Simulation summary

At the DFT (LDA) level, PtSTe [P3m1, trigonal] shows a density of states within about 0.2 eV of the Fermi level of 0.283 states/eV per atom and a mean Fermi velocity of 5.028 10⁵ m/s. According to DFT-PBEsol, the (100) surface of CeCu2SiGe [I4mm] (4.1 Å film) (remark: doubtful) has a density of states within about 0.2 eV of the Fermi level of 1.638 states/eV per atom and a largest spin moment on one atom of 0.782 μB. According to PBE+D3(BJ), the (10-10) NiAs-type CuSn surface (7.1 Å film) has a density of states within about 0.2 eV of the Fermi level of 0.498 states/eV per atom. According to PBE+D3(BJ), a sheet of S4VW [C2/m, monoclinic] (1 layer) has a density of states within about 0.2 eV of the Fermi level of 0.526 states/eV per atom. According to DFT-PBE, the (11-20) LaY surface [R3m, rhombohedral] (7.4 Å film) has a density of states within about 0.2 eV of the Fermi level of 1.670 states/eV per atom. According to DFT-r2SCAN, the (110) CoRuTa2 surface [P4/mmm, tetragonal] (4.3 Å film) has a density of states within about 0.2 eV of the Fermi level of 0.741 states/eV per atom. At the DFT-PBE level, the (10-10) CrS2Ti surface [P-3m1, trigonal] (11.7 Å film) shows a density of states within about 0.2 eV of the Fermi level of 0.632 states/eV per atom, a spin polarisation near the Fermi level of -8.93 % and a largest spin moment on one atom of 3.082 μB. According to DFT-r2SCAN, the (0001) BaPb3 surface [R-3m, rhombohedral] (22.9 Å film) has a density of states within about 0.2 eV of the Fermi level of 0.455 states/eV per atom. At the DFT-PBE level, the (111) L12 Fe3Pd surface (4.3 Å film) (remark: doubtful) shows a density of states within about 0.2 eV of the Fermi level of 1.340 states/eV per atom. According to DFT-r2SCAN, the (001) surface of PdNiSi2 [P21/m] (17.8 Å film) has a density of states within about 0.2 eV of the Fermi level of 0.360 states/eV per atom. According to DFT-PBEsol, the (010) MgRuY surface [Cmcm, orthorhombic] (13.6 Å film) has a density of states within about 0.2 eV of the Fermi level of 0.976 states/eV per atom. According to PBE+D2, a sheet of tetragonal FeTe [P4/nmm] (1 layer) (remark: doubtful) has a density of states within about 0.2 eV of the Fermi level of 0.772 states/eV per atom and a spin polarisation near the Fermi level of 32.71 %. At the DFT-r2SCAN level, a (100) film of IrSi (about 8 Å thick, with Cu for the outermost Si) shows a density of states within about 0.2 eV of the Fermi level of 0.560 states/eV per atom. At the DFT-PBEsol level, the (10-11) surface of Al (aluminum) [R-3m, rhombohedral] (5.8 Å film) shows a density of states within about 0.2 eV of the Fermi level of 0.659 states/eV per atom. At the LDA (VWN) level, Ni2Sc2Sn [P4/mbm, tetragonal] shows a density of states within about 0.2 eV of the Fermi level of 0.704 states/eV per atom. At the DFT-r2SCAN level, the (010) FeB-type titanium monosilicide surface (7.3 Å film) shows a density of states within about 0.2 eV of the Fermi level of 0.597 states/eV per atom. At the revPBE level, the (110) half-Heusler AuPbY surface (11.9 Å film) shows a density of states within about 0.2 eV of the Fermi level of 0.443 states/eV per atom. According to DFT-PBE, the (010) surface of Ba3Al2Si2 [Immm] (5.0 Å film) has a density of states within about 0.2 eV of the Fermi level of 0.565 states/eV per atom. According to revPBE, the (111) L12 LaPb3 surface (5.7 Å film) (remark: doubtful) has a density of states within about 0.2 eV of the Fermi level of 0.813 states/eV per atom. According to DFT-PBE, β-Sn [I41/amd] has a density of states within about 0.2 eV of the Fermi level of 0.467 states/eV per atom and a mean Fermi velocity of 12.94 10⁵ m/s. At the vdW-DF level, the (010) surface of Ta2WCN2 [Amm2] (5.8 Å film) shows a density of states within about 0.2 eV of the Fermi level of 0.517 states/eV per atom. According to DFT (LDA), a sheet of TiOCl (titanium(III) oxychloride) [Pmmn, orthorhombic] (2 layers) has a density of states within about 0.2 eV of the Fermi level of 0.509 states/eV per atom. At the DFT-PBEsol level, the (110) CsCl-type HfRu surface (9.1 Å film) shows a density of states within about 0.2 eV of the Fermi level of 0.583 states/eV per atom. According to r²SCAN+rVV10, the (11-20) AgAl2Ni surface [R-3m, rhombohedral] (8.4 Å film) has a density of states within about 0.2 eV of the Fermi level of 0.491 states/eV per atom.